compound	space group	system	theory	volume strain ε_V in tension at ε = 15% [%]	volume strain ε_V in tension at ε = 17.5% [%]	volume strain ε_V in tension at ε = 18.6% [%]	volume strain ε_V in tension at ε = 20% [%]
AlN	F-43m	under uniaxial tension along [110], all other stress components relaxed	r²SCAN	3.6	2.6	1.9	0.6